DFT results

Within r2SCAN+rVV10, C11H8IN3O [P-1] is found to have an energy offset between the first and second valence bands of 0.25 eV.

Rb2NpI2Cl4 [I4/mmm] was studied in r2SCAN+U, where its abs(m_spin) on Np (SOC) equals 2.75 μB.

ordered Ba0.1Sr0.4Ca0.5 [P4/mmm] was studied in DFT (r2SCAN), where its minimum Sr–Ca interatomic distance equals 4.11 Å and its NN Ba–Ba separation equals 4.16 Å.

K4CaCe3S8 [R-3m] was studied in r2SCAN+rVV10, where its current spin polarization equals 100 %.

Na2CaNpBr8 [P2/m] was studied in r2SCAN+U, where its Bader volume averaged over Na sites equals 10.0 Å³, its Bader volume averaged over Ca sites equals 14.2 Å³, its Bader volume averaged over Np sites equals 19.7 Å³ and its Bader volume averaged over Br sites equals 42.8 Å³.

NaFeIn2F6 [Fm-3m] was studied in hybrid DFT (HSE06), where its computed energy band gap equals 2.95 eV.

Within DFT (r2SCAN), TaVPt6 [P4/mmm] is found to have a Fermi-level DOS projected onto Ta 5d orbitals (per eV per Ta atom) of 0.25, a Fermi-level DOS projected onto V 3d orbitals (per eV per V atom) of 1.02 and a Fermi-level DOS projected onto Pt 5d orbitals (per eV per Pt atom) of 0.18.

Rh2PtZn4 [I4/mmm] was studied in DFT (r2SCAN), where its average volume per atom equals 14.9 Å3/atom.

Cs3Pb2Cl7 [I4/mmm] was studied in r2SCAN+rVV10, where its formation energy equals -1.90 eV per atom.

Within DFT (r2SCAN), CaFeB4 [Pbam] is found to have an average volume per atom of 9.4 Å3/atom.

La3PdGe3 [Imm2] was studied in DFT (r2SCAN), where its single-crystal elastic constant C11 equals 107 GPa, its single-crystal elastic constant C12 equals 48.3 GPa, its single-crystal elastic constant C13 equals 56.0 GPa, its single-crystal elastic constant C22 equals 113 GPa, its single-crystal elastic constant C23 equals 40.6 GPa and its single-crystal elastic constant C33 equals 126 GPa.

La6RhTe2 [P-62m] was studied in r2SCAN+rVV10, where its computed band gap with SOC equals 0.00 eV.